DFT results

Calculations on CoPtNi3 (R3m) with PET-OMat-S (machine-learned potential) yield an elastic stiffness coefficient c44 of 77.75 GPa, a ν (Hill average) of 0.301, a speed of sound (longitudinal, polycrystalline) of 5.338 km s⁻¹, an isotropic aggregate VS of 2.849 km s⁻¹ and an elastic-constant Debye temperature TD of 413.2 K.

Calculations on an ultrathin sheet of copper aluminum telluride CuAlTe2 (No. 6) (3L) with r2SCAN+D3(BJ)+SOC yield an electron affinity (EA) of 3.33 eV.

With r²SCAN, we obtain for the (110) surface of PtCu4 (I4/mmm) (5.8 Å film) a surface formation energy of 1.83 J m-2.

With r²SCAN, we obtain for the (101) surface of NbAu2Zn3 (P4/mmm) (11.1 Å film) a workfunction of 4.67 eV.